r2SCAN+rVV10 with HSE06 band edges run on PbSe(100)/RuTe2(100) heterojunction finished: valence offset (film less substrate) = 0.09 eV
r2SCAN+rVV10 with HSE06 band edges run on CuBSe2(101)/P(010) heterojunction finished: valence offset (film less substrate) = -0.20 eV, conduction offset (film less substrate) = 1.75 eV
r2SCAN+rVV10 with HSE06 band edges run on TeO2(100)/BaO(100) heterojunction finished: valence offset (film less substrate) = -1.27 eV, conduction offset (film less substrate) = -0.37 eV
r2SCAN+rVV10 with HSE06 band edges run on AlInAs2(100) [zincblende (110)]/CaB2O4(001) heterojunction finished: valence offset (film less substrate) = 3.16 eV, conduction offset (film less substrate) = -2.66 eV
r2SCAN+rVV10 with HSE06 band edges run on trigonal SiO2(10-10)/AlN(11-20) heterojunction finished: valence offset (film less substrate) = -2.37 eV, conduction offset (film less substrate) = -0.15 eV
r2SCAN+rVV10 with HSE06 band edges run on Cu2HgGeS4(110)/RbSmO2(10-14) heterojunction (remark: 4f levels left out) finished: valence offset (film less substrate) = 0.91 eV, conduction offset (film less substrate) = -2.89 eV
r2SCAN+rVV10 with HSE06 band edges run on BiScO3(010)/BAs(110) heterojunction finished: valence offset (film less substrate) = -2.78 eV, conduction offset (film less substrate) = -0.95 eV
r2SCAN+rVV10 with HSE06 band edges run on P21/c Ca3WO6(010) on F-43m SiGe(110) finished: valence offset (film less substrate) = -4.16 eV, conduction offset (film less substrate) = -0.55 eV
r2SCAN+rVV10 with HSE06 band edges run on P-421m BaTe3(101) on P21/c Ba2TiO4(001) finished: valence offset (film less substrate) = 2.11 eV, conduction offset (film less substrate) = -2.27 eV
r2SCAN+rVV10 with HSE06 band edges run on SnSb2Te4(0001)/La2Zr2O7(110) heterojunction finished: valence offset (film less substrate) = 1.87 eV, conduction offset (film less substrate) = -3.45 eV
r2SCAN+rVV10 with HSE06 band edges run on DyNiSb(110)/ZnGeAs2(110) heterojunction (remark: 4f levels left out) finished: valence offset (film less substrate) = 0.07 eV, conduction offset (film less substrate) = -0.52 eV
r2SCAN+rVV10 with HSE06 band edges run on La3TaO7(110)/CaIn2P2(0001) heterojunction finished: valence offset (film less substrate) = -2.12 eV, conduction offset (film less substrate) = 1.67 eV
r2SCAN+rVV10 with HSE06 band edges run on F-43m GaAs(110) on Fm-3m LaP(100) finished: valence offset (film less substrate) = -0.36 eV, conduction offset (film less substrate) = 0.88 eV
r2SCAN+rVV10 with HSE06 band edges run on RuSi(110)/Li2AgSb(110) heterojunction finished: valence offset (film less substrate) = -0.33 eV, conduction offset (film less substrate) = -0.30 eV
r2SCAN+rVV10 with HSE06 band edges run on F-43m GaSb(110) on Pbca PdSe2(001) finished: valence offset (film less substrate) = 0.25 eV
HSE06 hybrid DFT run on SiC(111)B (F-43m)/AlN(0001)A heterojunction (remark: this method missed its lab check) finished: valence offset (film less substrate) = 1.04 eV, conduction offset (film less substrate) = -2.38 eV; vs observed: the interface of SiC with AlN (wurtzite): valence band offset = 1.7 eV (in size, film, AlN grown on 6H-SiC, strained, extrapolated to zero thickness), conduction band offset = 1.7 eV (AlN's edge is the higher, film, SiC is 4H polytype)
r2SCAN+rVV10 with HSE06 band edges run on Pnma BaCu2Se2(001) on Pmc21 AlGaN2(010) [wurtzite (10-10)] finished: valence offset (film less substrate) = 1.36 eV, conduction offset (film less substrate) = -1.34 eV
r2SCAN+rVV10 with HSE06 band edges run on orthorhombic BaTiO3(100)/CsPbCl3(100) heterojunction finished: valence offset (film less substrate) = -2.71 eV
r2SCAN+rVV10 with dielectric-dependent hybrid r2SCAN band edges run on InGaP2(112) [zincblende (110)]/AlInAs2(112) [zincblende (110)] heterojunction, coincidence cell 2 (remark: not checked against measurements) finished: valence offset (film less substrate) = -0.18 eV, conduction offset (film less substrate) = 0.13 eV
r2SCAN+rVV10 with HSE06 band edges run on LaYO3(110)/AlN(10-10) heterojunction finished: valence offset (film less substrate) = -0.45 eV, conduction offset (film less substrate) = 0.26 eV
r2SCAN+rVV10 run on InGaAs2(001) [zincblende (100)]/cubic CdS(100) heterojunction, coincidence cell 2 (remark: not checked against measurements) finished: valence offset (film less substrate) = 1.03 eV, conduction offset (film less substrate) = -0.25 eV
r2SCAN+rVV10 run on CdSnAs2(100)/cubic CuI(100) heterojunction, coincidence cell 2 (remark: not checked against measurements) finished: valence offset (film less substrate) = 0.10 eV, conduction offset (film less substrate) = -1.43 eV
r2SCAN+rVV10 with HSE06 band edges run on Sc2Si2O7(110)/Y2GeO5(20-1) heterojunction finished: valence offset (film less substrate) = -0.58 eV, conduction offset (film less substrate) = -0.06 eV
r2SCAN+rVV10 with HSE06 band edges run on P21/m ZrS3(001) on Pnnm FeAs2(010) finished: valence offset (film less substrate) = -0.84 eV, conduction offset (film less substrate) = -0.20 eV
r2SCAN+rVV10 with HSE06 band edges run on I4/mmm Bi2O2Te(112) on P63mc InN(10-10) finished: valence offset (film less substrate) = 1.24 eV
r2SCAN+rVV10 with dielectric-dependent hybrid r2SCAN band edges run on AlAs(100)/ZnSnP2(100) heterojunction, coincidence cell 2 (remark: not checked against measurements) finished: valence offset (film less substrate) = -0.31 eV, conduction offset (film less substrate) = 0.15 eV
r2SCAN+rVV10 with HSE06 band edges run on GaP(110)/cubic GaN(110) heterojunction finished: valence offset (film less substrate) = 1.29 eV, conduction offset (film less substrate) = 0.50 eV
r2SCAN+rVV10 with HSE06 band edges run on SrNb2O6(010)/HfPdSn(110) heterojunction finished: valence offset (film less substrate) = -3.96 eV, conduction offset (film less substrate) = -0.03 eV
r2SCAN+rVV10 with HSE06 band edges run on Sb2Se3(100)/rhombohedral BaTiO3(11-20) heterojunction finished: valence offset (film less substrate) = 1.54 eV, conduction offset (film less substrate) = -0.79 eV
r2SCAN+rVV10 with HSE06 band edges run on P-4m2 HgCdTe2(001) [zincblende (100)] on I4/mmm Ba2PbO4(001) finished: valence offset (film less substrate) = 1.07 eV, conduction offset (film less substrate) = -0.91 eV
r2SCAN+rVV10 with HSE06 band edges run on HgCdTe2(100) [zincblende (110)]/CaMg2Sb2(10-11) heterojunction finished: valence offset (film less substrate) = -0.76 eV, conduction offset (film less substrate) = -1.50 eV
r2SCAN+rVV10 with HSE06 band edges run on I4/mmm Ba2ZrS4(001) on I4/mmm CaO2(001) finished: valence offset (film less substrate) = 1.19 eV, conduction offset (film less substrate) = -2.55 eV